| Compound | Space group | Case | Theory | Remark | Substitutional energy [eV] |
|---|---|---|---|---|---|
| cubic InPtZr | F4̄3m | nickel on the platinum site, 1 in 8 | r2SCAN meta-GGA | - | 1.4 |
| hcp Co | P6₃/mmc | substitutional aluminum, 1 in 36 | PET-OMat-S (machine-learned potential) | - | -0.8 |
| MoSi2-type Au2Al | I4/mmm | Mn substituting for Al, 1 in 9 | r2SCAN meta-GGA | doubtful: it includes the strain energy of another functional's geometry | 0.1 |
| beta-CuB₄O₇ | - | germanium on the boron site (site 2 of 2), 1 in 16 | r²SCAN+D3(BJ)-ATM | doubtful: it includes the strain energy of another functional's geometry | 4.0 |
| orthorhombic SrBa₂O₃ | Fddd | chlorine on the oxygen site (site 1 of 2), 1 in 12 | vdW-DF-cx | doubtful: it includes the strain energy of another functional's geometry | 2.1 |
| monoclinic AlSc₄YN₆ | Pm | lead on the scandium site (site 4 of 4), 1 in 16 | r2SCAN meta-GGA | - | 7.3 |
| hexagonal Zn₃Cu₂Hf₃ | P6̄2m | iron on the copper site, 1 in 6 | MACE-MPA-0 (machine-learned potential) | doubtful: it relaxed to a cell whose proportions differ from the given one's by over 8% | -0.8 |
| hexagonal Pd₆BaSi₄ | P6̄m2 | indium on the silicon site (8-fold site), 1 in 12 | DFT (PBEsol) | - | 0.6 |